With HSE06 hybrid DFT, we obtain for a Be-for-Si substitution in 4H-SiC (4H polytype, charge -1, spin 1/2, on the hexagonal site of Si, about Cs symmetry, nucleus: C with 1 Be at 1.83 Å and 3 Si at 1.85 to 1.86 Å, 3.21 Å from the atom with the most spin, mean of 2 alike) an isotropic ¹³C hyperfine coupling a of 10.1 MHz, an axial ¹³C hyperfine coupling b (A∥ = a + 2b) of 4.83 MHz, a net spin on the atom (in its Voronoi cell) of 0.043 electrons, a net s spin on the atom (in its PAW sphere) of 0.003 electrons and a net p spin on the atom (in its PAW sphere) of 0.025 electrons.